Calculated properties

tetragonal Zr4CoRu3 (P4/mmm) by DFT-r2SCAN => site-projected magnetic moment of Co 1.60 Bohr magnetons
monoclinic PuHfCl6 (C2/m) by r2SCAN+rVV10 => site-projected magnetic moment of Pu 5.17 Bohr magnetons, site-projected magnetic moment of Hf 0.19 Bohr magnetons
Mn2NiCuSb2 (R3m) by DFT-r2SCAN => site-projected magnetic moment of Ni 0.35 Bohr magnetons, site-projected magnetic moment of Cu 0.09 Bohr magnetons
monoclinic Sr2VF6 (P2_1/c) by r2SCAN+U => site-projected magnetic moment of V 2.21 Bohr magnetons
tetragonal Sr2FeHfO6 (P4/mmm) by r2SCAN+U => site-projected magnetic moment of Fe 3.44 Bohr magnetons
monoclinic K3Ca2US6 (C2/m) by r2SCAN+rVV10 => site-projected magnetic moment of U 1.20 Bohr magnetons
tetragonal VMoFe2 (P4/mmm) by DFT-r2SCAN => site-projected magnetic moment of V -1.30 Bohr magnetons, site-projected magnetic moment of Mo -0.09 Bohr magnetons, site-projected magnetic moment of Fe 2.59 Bohr magnetons
CrZn5 (P-62m) by DFT-r2SCAN => site-projected magnetic moment of Cr 3.67 Bohr magnetons
EuMgF4 (Cmcm) by DFT-r2SCAN => site-projected magnetic moment of Eu 6.80 Bohr magnetons
rhombohedral KIn2NpI6 (R3) by r2SCAN+rVV10 => site-projected magnetic moment of Np 3.85 Bohr magnetons
rhombohedral LaZr2Fe9 (R-3m) by DFT-r2SCAN => site-projected magnetic moment of La -0.32 Bohr magnetons, site-projected magnetic moment of Zr -0.80 Bohr magnetons
orthorhombic KU2Se6 (Immm) by r2SCAN+rVV10 => site-projected magnetic moment of U 2.01 Bohr magnetons
cubic CsK4Hg3F12 (Im-3) by DFT-r2SCAN => site-projected magnetic moment of Hg 0.11 Bohr magnetons, site-projected magnetic moment of F 0.06 Bohr magnetons
tetragonal Fe4Co2SnSi (P-4m2) by DFT-r2SCAN => site-projected magnetic moment of Co 1.37 Bohr magnetons, site-projected magnetic moment of Sn -0.05 Bohr magnetons, site-projected magnetic moment of Si -0.06 Bohr magnetons
monoclinic Bi2NiCrO6 (P2_1/c) by r2SCAN+U => site-projected magnetic moment of Ni 1.66 Bohr magnetons, site-projected magnetic moment of Cr 2.18 Bohr magnetons
Fe2Pd5Pt5 (C2/m) by DFT-r2SCAN => site-projected magnetic moment of Fe 3.54 Bohr magnetons
cubic Co2IrSi (F-43m) by DFT-r2SCAN => site-projected magnetic moment of Ir 0.26 Bohr magnetons, site-projected magnetic moment of Si -0.04 Bohr magnetons
orthorhombic MgTi5Co6 (Immm) by DFT-r2SCAN => site-projected magnetic moment of Mg -0.06 Bohr magnetons
monoclinic RbCdRuCl6 (C2) by r2SCAN+rVV10 => site-projected magnetic moment of Ru 0.73 Bohr magnetons
cubic Rb2UPuO6 (Fm-3m) by DFT-r2SCAN => site-projected magnetic moment of U 0.05 Bohr magnetons, site-projected magnetic moment of Pu 3.55 Bohr magnetons
tetragonal Fe6Al2C (P4/mmm) by DFT-r2SCAN => site-projected magnetic moment of Al -0.04 Bohr magnetons, site-projected magnetic moment of C -0.04 Bohr magnetons
monoclinic Li3Mg2NpO6 (C2/m) by DFT-r2SCAN => site-projected magnetic moment of Np 1.77 Bohr magnetons
CoZn3 (I4/mmm) by DFT-r2SCAN => site-projected magnetic moment of Co 1.28 Bohr magnetons
triclinic NiMn3Cm4O12 (P-1) by r2SCAN+U => site-projected magnetic moment of Ni -1.65 Bohr magnetons
monoclinic K2TlCeS4 (P2/m) by r2SCAN+rVV10 => site-projected magnetic moment of Ce 0.73 Bohr magnetons
tetragonal Fe6RhSi (P4/mmm) by DFT-r2SCAN => site-projected magnetic moment of Rh 1.07 Bohr magnetons, site-projected magnetic moment of Si -0.11 Bohr magnetons
K3TlPu2S6 (C2/m) by r2SCAN+rVV10 => site-projected magnetic moment of Pu 4.08 Bohr magnetons
LiAc2MnO6 (Fm-3m) by r2SCAN+U => site-projected magnetic moment of Mn 2.56 Bohr magnetons, site-projected magnetic moment of O -0.15 Bohr magnetons
rhombohedral Mg2MnAl3S8 (R-3m) by DFT-r2SCAN => site-projected magnetic moment of Mn 3.82 Bohr magnetons
LiCdZn2F8 (C2/m) by DFT-r2SCAN => site-projected magnetic moment of Cd 0.06 Bohr magnetons, site-projected magnetic moment of Zn 0.14 Bohr magnetons
Ni5Pt (Cmmm) by DFT-r2SCAN => site-projected magnetic moment of Pt 0.34 Bohr magnetons
cubic CuCr4TiSe8 (F-43m) by DFT-r2SCAN => site-projected magnetic moment of Cu -0.11 Bohr magnetons, site-projected magnetic moment of Cr 3.00 Bohr magnetons, site-projected magnetic moment of Ti 0.89 Bohr magnetons